| compound | case | method | remark | initial-state O 1s core-level shift (CLS) from the mean O binding energy in the defect-free film [eV] | initial-state O 1s core-level binding energy shift relative to the same atom in the defect-free structure [eV] |
|---|---|---|---|---|---|
| a-InGaZnO4 (cooling rate 3 K/ps) | O atom (neighbours Ga at 1.86 Å (which has 4 O), Zn at 2.02 Å (4 O), Zn at 2.08 Å (4 O), Zn at 2.17 Å (4 O); 2.56 Å from the defect) at an O vacancy (charge +2; the missing O was bonded to 1 In and 2 Ga; nearest metals Ga at 2.4 Å, Zn at 2.7 Å, Ga at 2.7 Å, In at 2.8 Å and Zn at 2.8 Å) | r2SCAN | not checked against measurements; a learned potential made the glass; without the cell's charged background, about 0.2 eV higher per unit of positive charge; with the core hole its sign may differ | 0.63 | 0.37 |